Computed values

As8 Mo2 Nb1 Ta1 (Cm) by DFT-r2SCAN -> mean distance from Mo to its 11 nearest neighbours 2.822 Å